DFT results

r2SCAN+rVV10 on rescaled r2SCAN geometries gives Ar trapped at a vacancy of Ti in Ti5Si3 (P63/mcm) (the lowest of the inequivalent Ti sites, Ar next to 5 Ti and 3 Si) (remark: not checked against measurements; includes the vacancy's move to another kind of site) a ZPE-uncorrected E_bind(Ar_i–vacancy) with attraction taken as positive of 0.85 eV and a trapping energy of interstitial argon at the vacancy (positive if trapping is favourable, including r2SCAN zero-point energy) of 0.85 eV.